Compound, Case, Method, Remark, Zero-point correction to the activation barrier (from an intermediate) [eV], Vibrational zero-point contribution to the saddle-point energy relative to the reactants at infinite separation [eV]
α-cristobalite SiO2(101) with 4.9 single silanols per nm², "reaction O-H* + SiH2(NMe2)2 → O-SiH2(NMe2)* + HNMe2 (first ligand exchange), 1.63 nm² cell", r2SCAN+rVV10, other bonds change too; the saddle may be that of another motion, -0.09, 0.10